alpha-quartz silica, As–C complex (As_Si–C_Si), charge 0, spin 1/2, about C1 symmetry, nucleus: O with 1 Si at 1.62 Å and 1 As at 1.73 Å, 1.73 Å from the atom with the most spin, the lower in isotropic coupling's size of 2 such / r²SCAN on HSE06 geometries (remark: this charge is never the stable one; in a test radical the isotropic part was over 25% off the all-electron value) / ¹⁷O A_iso: -21.6 MHz / anisotropic part b of the ¹⁷O hyperfine interaction (A∥ = a_iso + 2b): -6.93 MHz
monoclinic hafnia (#14), As on the O site (As_O), charge 0, spin 1/2, on the O site with 3 Hf at a mean 2.08 Å, about C1 symmetry, nucleus: O with 3 Hf at 2.06 to 2.14 Å, 3.14 Å from the atom with the most spin / r²SCAN on HSE06 geometries (remark: this charge is never the stable one; in a test radical the isotropic part was over 25% off the all-electron value) / ¹⁷O A_iso: -12.1 MHz / anisotropic part b of the ¹⁷O hyperfine interaction (A∥ = a_iso + 2b): -3.59 MHz
alpha-Al2O3 (R-3c), N on O's site next to a vacancy of Al, charge -3, spin 1/2, about C1 symmetry, nucleus: O with 4 Al at 1.83 to 1.97 Å, 2.67 Å from the atom with the most spin / DFT-HSE06 / ¹⁷O A_iso: -8.73 MHz / anisotropic part b of the ¹⁷O hyperfine interaction (A∥ = a_iso + 2b): -2.94 MHz / ¹⁷O quadrupole coupling constant: 2.19 MHz / asymmetry parameter η: 0.28 / spin density integrated over the atom's Voronoi cell: 0.016 electrons / site-projected net spin of s character (PAW sphere): 0.001 electrons
rutile titanium dioxide (#136), vacant Ti site (Va_Ti), charge -3, spin 1/2, about C1 symmetry, nucleus: O with 3 Ti at 1.89 to 2.06 Å, 2.83 Å from the atom with the most spin / PBEsol on HSE06 geometries (remark: this charge is never the stable one) / ¹⁷O A_iso: -2.80 MHz / anisotropic part b of the ¹⁷O hyperfine interaction (A∥ = a_iso + 2b): -5.36 MHz / ¹⁷O quadrupole coupling constant: 1.30 MHz / spin density integrated over the atom's Voronoi cell: 0.033 electrons
ordered Hf0.5Zr0.5O2 (#7), La on the Zr site (La_Zr), polar orthorhombic phase, Hf and Zr in alternate (001) planes, charge 0, spin 1/2, about C1 symmetry, nucleus: O with 1 Hf at 2.08 Å, 1 O at 2.08 Å, 1 Zr at 2.12 Å and 1 La at 2.32 Å, with the most spin / DD-PBE0 on HSE06 geometries (remark: a lower, rearranged state exists) / ¹⁷O A_iso: -54.8 MHz / anisotropic part b of the ¹⁷O hyperfine interaction (A∥ = a_iso + 2b): -85.2 MHz / ¹⁷O quadrupole coupling constant: -8.79 MHz / spin density integrated over the atom's Voronoi cell: 0.518 electrons
wurtzite zinc oxide, Ga–vacancy complex (Ga_Zn–Va_Zn), charge +1, spin 1, about Cs symmetry, nucleus: O with 3 Zn at 1.89 to 1.91 Å, 3.49 Å from the atom with the most spin / r²SCAN on HSE06 geometries (remark: in a test radical the isotropic part was over 25% off the all-electron value) / ¹⁷O A_iso: -9.41 MHz / anisotropic part b of the ¹⁷O hyperfine interaction (A∥ = a_iso + 2b): -9.21 MHz
IGZO (#10), Li on the Zn site (Li_Zn), Ga and Zn ordered in rows, charge 0, spin 1/2, about C1 symmetry, nucleus: O with 2 Ga at 1.86 to 2.12 Å and 2 Zn at 2.03 to 2.04 Å, 2.64 Å from the atom with the most spin / DFT-HSE06 / ¹⁷O A_iso: -5.70 MHz / anisotropic part b of the ¹⁷O hyperfine interaction (A∥ = a_iso + 2b): -9.71 MHz / ¹⁷O quadrupole coupling constant: -2.72 MHz / asymmetry parameter η: 0.41 / spin density integrated over the atom's Voronoi cell: 0.051 electrons / site-projected net spin of s character (PAW sphere): 0.001 electrons